Compound  Symmetry  Case  Theory  Remark  Result
CePd₂Si₂  I4/mmm  dilute Ga impurity  r²SCAN  it replaces Si  enthalpy of dissolution per solute atom at saturation -0.19 eV; relaxation volume ΔV_rel 3.4 Å³ per solute atom
CaZnGe  P6₃/mmc  dilute P impurity  r²SCAN  it replaces Ge  enthalpy of dissolution per solute atom at saturation 0.59 eV; relaxation volume ΔV_rel -6.9 Å³ per solute atom
TiCuGe  Pnma  dilute Rh solute  r²SCAN  it replaces Cu  enthalpy of dissolution per solute atom at saturation -0.02 eV; relaxation volume ΔV_rel 2.5 Å³ per solute atom
LaNiSn  Pnma  dilute Si solute  r²SCAN  it replaces Sn  enthalpy of dissolution per solute atom at saturation 0.76 eV; relaxation volume ΔV_rel -9.1 Å³ per solute atom
alpha-Ta₃Ge  -  dilute Si impurity  r²SCAN  it replaces Ge  enthalpy of dissolution per solute atom at saturation 0.09 eV; relaxation volume ΔV_rel -1.9 Å³ per solute atom
CaPdSi  P21/c  dilute P solute  r²SCAN  it replaces Si  enthalpy of dissolution per solute atom at saturation 1.06 eV; relaxation volume ΔV_rel 0.6 Å³ per solute atom
LaAsS  Pnma  dilute Cr impurity  r²SCAN  it replaces As  enthalpy of dissolution per solute atom at saturation 1.65 eV; relaxation volume ΔV_rel 3.6 Å³ per solute atom; impurity magnetic moment 3.9 Bohr magnetons
FeSi-type CoSi  -  dilute Ge impurity  r²SCAN  it replaces Si  enthalpy of dissolution per solute atom at saturation 0.36 eV; relaxation volume ΔV_rel 2.8 Å³ per solute atom
Mo₂C  P3̄1m  dilute substitutional Sr impurity at the Mo site  r²SCAN  -  enthalpy of dissolution per solute atom at saturation 3.56 eV; relaxation volume ΔV_rel 12.1 Å³ per solute atom
La₄Rh₃  I4̄3d  dilute Pd impurity  r²SCAN  it replaces Rh  enthalpy of dissolution per solute atom at saturation -0.02 eV; relaxation volume ΔV_rel 4.1 Å³ per solute atom
Hf₅Ge₃  P6₃/mcm  dilute La impurity  r²SCAN  it replaces Hf  enthalpy of dissolution per solute atom at saturation 1.38 eV; relaxation volume ΔV_rel 13.9 Å³ per solute atom
ε-Cu₃Sn  Pmmn  dilute Hf impurity  r²SCAN  it replaces Sn  enthalpy of dissolution per solute atom at saturation 0.75 eV; relaxation volume ΔV_rel -0.1 Å³ per solute atom
L12 FeNi3  Pm-3m  dilute Ru solute  r²SCAN  it replaces Fe  enthalpy of dissolution per solute atom at saturation 0.44 eV; relaxation volume ΔV_rel 3.4 Å³ per solute atom; impurity magnetic moment 1.6 Bohr magnetons
L10 MnIr  -  dilute Ga impurity  r²SCAN  it replaces Ir  enthalpy of dissolution per solute atom at saturation -0.39 eV; relaxation volume ΔV_rel 2.3 Å³ per solute atom
Ti₃Te₄  C2/m  dilute Si impurity  r²SCAN+rVV10  it replaces Te  enthalpy of dissolution per solute atom at saturation 1.57 eV; relaxation volume ΔV_rel -10.6 Å³ per solute atom
α-Zr₅Si₄  -  dilute Ru impurity  r²SCAN  it replaces Zr  enthalpy of dissolution per solute atom at saturation 1.00 eV; relaxation volume ΔV_rel -13.0 Å³ per solute atom
Hf2Ag  I4/mmm  dilute Mn solute  r²SCAN  it replaces Ag  enthalpy of dissolution per solute atom at saturation 0.69 eV; relaxation volume ΔV_rel -0.5 Å³ per solute atom; impurity magnetic moment 4.1 Bohr magnetons
HfNi4P2  P42/mnm  dilute N solute on P's site  r²SCAN  -  enthalpy of dissolution per solute atom at saturation 2.63 eV; relaxation volume ΔV_rel -0.9 Å³ per solute atom
SrRuO₃  I4/mcm  dilute Mn impurity  r²SCAN  it replaces Ru  enthalpy of dissolution per solute atom at saturation 0.14 eV; relaxation volume ΔV_rel -1.6 Å³ per solute atom; impurity magnetic moment 3.1 Bohr magnetons
Ta₄C₃N  Pm3̄m  dilute Cu impurity  r²SCAN  it replaces Ta  enthalpy of dissolution per solute atom at saturation 1.36 eV; relaxation volume ΔV_rel -0.8 Å³ per solute atom; maximum binding energy between the solute and a neighbouring vacancy 0.50 eV
Sc5Ge3  P63/mcm  dilute B solute on Ge's site  r²SCAN  -  enthalpy of dissolution per solute atom at saturation 0.91 eV; relaxation volume ΔV_rel -10.6 Å³ per solute atom
rock-salt MnN  -  dilute Cu impurity  r²SCAN  it replaces Mn  enthalpy of dissolution per solute atom at saturation 1.86 eV; relaxation volume ΔV_rel -1.2 Å³ per solute atom; impurity magnetic moment 0.3 Bohr magnetons
Sc₂Co₂₁B₆  Fm3̄m  dilute Te impurity  r²SCAN  it replaces Sc  enthalpy of dissolution per solute atom at saturation 1.61 eV; relaxation volume ΔV_rel -0.4 Å³ per solute atom
Ir₃Si₄  Pnma  dilute As impurity  r²SCAN  it replaces Si  enthalpy of dissolution per solute atom at saturation 0.99 eV; relaxation volume ΔV_rel 3.5 Å³ per solute atom